According to GGA-PBEsol, Bi4PO4I (C2/m) (-0.75% biaxial strain in the (001) plane) has a volume of 19.1 Å³ per atom.
According to LDA, GaB₂N₂P (P3m1) (remark: without LO-TO splitting) has a top optical phonon of 1111 cm⁻¹.
According to MS2, a 2D sheet of As (+1% in-plane biaxial strain) (remark: doubtful: it relaxed to a cell whose proportions differ from the given one's by over 8%) has an ionization potential of 4.89 eV.
At the GGA-PBE level, InGa₂AlO₆ (R3) (-1.5% equibiaxial strain in (0001), other strain components zero) shows an energy relative to the unstrained cell of 7.985 meV/atom and a mean in-plane stress, positive in tension of -7.980 GPa.
According to revPBE+D3, InS (I4/mcm) (uniaxial strain ε = -0.75% along [110]) has a calculated smallest direct gap of 0.511 eV. Experiment gives unstrained InS (β, orthorhombic) a smallest direct gap of 2.58 eV.
According to GGA-PBEsol, HfMoN₂ (P6̄m2) (applied [112̄0]–[0001] shear of +1.5%) has a mean distance to the nearest neighbour of 2.177 Å, a shortest distance from Hf to its first shell of neighbours of 2.274 Å and a longest distance from Hf to its first shell of neighbours of 2.309 Å.
At the LDA level, TaCo (P6̄m2) shows a density of states within about 0.2 eV of the Fermi level of 1.594 states/eV per atom, a mean Fermi velocity of 2.819 10⁵ m/s, a spin polarisation near the Fermi level of -8.32 % and a largest spin moment on one atom of 0.365 μB.
According to r²SCAN+D3(BJ), W₂Mo₂S₇Se (Pm) has a volume of 18.2 Å³ per atom.
At the GGA-PBE level, CSi₃ (P4̄m2) shows a volume of 14.9 Å³ per atom.
According to GGA-PBEsol, InGaSe₂ (I222) ((001) plane strained biaxially by +2.4%) has a volume of 25.1 Å³ per atom.
At the GGA-PBE level, BaCo₄Cu₅Ge₄ (I4/mcm) shows an energy of formation of -0.10 eV per atom.
At the r²SCAN level, Cs2IrCl3I3 (R3m) shows a calculated band gap of 0.00 eV.